Simulation summary

When Ge on Si's site next to a vacancy of N in β-Si3N4 (space group P63/m) (charge -1, on the N site with 3 Si at 1.73 to 1.74 Å) is calculated with r2SCAN (remark: the vacancy's electrons may be shared out unevenly), the q_Bader(Si) for one atom 2.0 Å from the defect center is 2.37 e, the q_Bader(Si) for one atom 2.3 Å from the defect center is 2.08 e, the ⟨q_Bader⟩ over 2 N atoms at 2.3 Å from the defect centre is -2.13 e, the q_Bader(N) for one atom 2.4 Å from the defect center is -2.15 e, the q_Bader(N) for one atom 2.7 Å from the defect center is -2.29 e and the q_Bader(N) for one atom 2.9 Å from the defect center is -2.31 e.
When an O atom (bonded to 3 In and 1 Zn; 3.68 Å from the defect) at an O vacancy (charge 0; the missing O was bonded to 1 In, 1 Ga and 1 Zn; nearest metals Ga at 1.5 Å, In at 1.9 Å, Zn at 3.0 Å, Zn at 3.4 Å and Zn at 3.7 Å) in a-InGaZnO4 at a low density of 5.24 g/cm³ is calculated with r2SCAN (remark: not checked against measurements; a learned potential made the glass; with the core hole its sign may differ), the ΔEB(O 1s, initial state) with respect to the pristine-film O average is -0.29 eV and the O 1s binding energy shift in the initial-state approximation, relative to the same atom without the defect is -0.01 eV.
We ran a collision-limit estimate on ωB97M(2)//PBE0-D3(BJ) with Lindemann falloff on the gas-phase reaction CH3CHCHC(CH3)O → CH3C(O)CHCHCH2 + H (remark: not checked against measurements) and found that its decadic logarithm of the maximum rate coefficient in s⁻¹ at 300 °C in 100 Pa of N2 is -15.9.
We ran harmonic transition-state theory on optB88-vdW//rev-vdW-DF2 on MoO2Br2* + Si* → MoO2Br* + SiBr* on Mo(110) (remark: the same calculation in rev-vdW-DF2 missed its lab check on barriers; a lower path, on which other bonds change too, may exist) and found that its log₁₀(k1/s⁻¹), forward step, per site with θ = 1 for each adsorbed reactant, T = 200 °C is 0.1, its log₁₀(k1/s⁻¹), forward step, per site with θ = 1 for each adsorbed reactant, T = 300 °C is 2.3, its log₁₀(k1/s⁻¹), forward step, per site with θ = 1 for each adsorbed reactant, T = 400 °C is 3.8 and its base-10 logarithm of the per-site reverse rate constant in s⁻¹ at 300 °C and unit coverages is 8.6.
When a chlorine–vacancy defect pair (Cl_{O}–V_{O}) in monoclinic zirconia (charge -2, spin 1/2, on the O site with 4 Zr at a mean 2.21 Å and the O site with 3 Zr at a mean 2.09 Å, about C1 symmetry, nucleus: Zr with 6 O at 2.08 to 2.28 Å, 3.28 Å from the atom with the most spin) is calculated with DD-PBE0 on HSE06 geometries (remark: hardly checked against measurements for such a metal; the orbital term is left out, and may be large; the isotropic part lacks core polarization), the Zr-91 spin-dipolar hyperfine constant A_dip (A∥ = A_iso + 2A_dip) is 4.26 MHz.
We ran r2SCAN with HSE06 band edges on bromine substituting for germanium (Br_{Ge}) in zinc blende Ge0.5Si0.5 (space group F-43m, #216) (remark: a lower state may be missing; such peaks were too low in GaN) and found that its emission peak energy for radiative hole capture in charge state 0 is 0.49 eV.
When a tetragonal BaTiO3(001) thin film (space group P4mm) with iridium (001) top and bottom electrodes shorted together (17 cation planes thick, ending in BaO, fcc Ir strained to fit the film, abrupt single-domain model) is calculated with r2SCAN+rVV10 (remark: not checked against measurements), the lower principal misfit strain in the electrode fitted to the film (+ tensile, − compressive) is 3.1 % and the maximum principal strain of the electrode matched to the film (tensile positive) is 3.1 %.
When F on O's site in amorphous In-Zn oxide (In:Zn = 2:1) (at an O site originally bonded to Zn at 1.90 Å, In at 2.05 Å, In at 2.08 Å) is calculated with r2SCAN (remark: a learned potential made the glass; not checked against measurements; one site in one model), the O vacancy filling energy relative to ½F2 (q = 0 empty, q = +1 filled, EF at the CBM, negative if exothermic) is -4.58 eV and the O vacancy filling energy relative to ½F2 (q = +2 empty, q = +1 filled, EF at the CBM, negative if exothermic) is -3.54 eV.
We ran CCSD(T)//ωB97X-D3(BJ) on the gas-phase ion-pair dissociation e⁻ + SiHCl2Br → SiHClBr⁺ + Cl⁻ + e⁻ (remark: not checked against measurements) and found that its thermodynamic threshold (T = 0 K) is 8.84 eV.
We ran r2SCAN on HSE06 geometries on Ge on Si's site next to N on Si's site in diamond cubic Si (space group Fd-3m) (charge 0, spin 1/2, about C3v symmetry, nucleus: Si with 4 Si at 2.34 to 2.36 Å, 3.84 Å from the atom with the most spin, mean of 6 alike) (remark: sensitive to the k-mesh; the isotropic part lacks core polarization) and found that its ²⁹Si Fermi contact term is -4.90 MHz and its anisotropic ²⁹Si hyperfine constant b (A∥ = a + 2b) is 0.28 MHz.
We ran rev-vdW-DF2 on HCHO* → CH2* + O* on the Al-terminated RuAl(100) surface (remark: this method missed its lab check) and found that its intrinsic activation energy of the surface step, from the adsorbed reactant is 0.86 eV and its transition-state energy relative to the gas-phase reactant is -1.04 eV.
We ran transition-state theory on r2SCAN on r2SCAN+rVV10 geometries on one triplet O2 molecule in amorphous HfSiO4 (remark: not checked against measurements; a learned potential made the glass; the search can miss sites where the gas takes an electron or reacts; uncertain by an order of magnitude or more; a real film may be far more permeable; in some cells the energy may include a settling of the glass) and found that its common logarithm of the infinite-dilution permeability in mol m⁻¹ s⁻¹ Pa⁻¹ at T = 25 °C (median of 5 supercells) is -43.2, its common logarithm of the infinite-dilution permeability in mol m⁻¹ s⁻¹ Pa⁻¹ at T = 200 °C (median of 5 supercells) is -32.9, its common logarithm of the infinite-dilution permeability in mol m⁻¹ s⁻¹ Pa⁻¹ at T = 400 °C (median of 5 supercells) is -27.7 and its common logarithm of the infinite-dilution permeability in mol m⁻¹ s⁻¹ Pa⁻¹ at T = 900 °C (median of 5 supercells) is -22.3.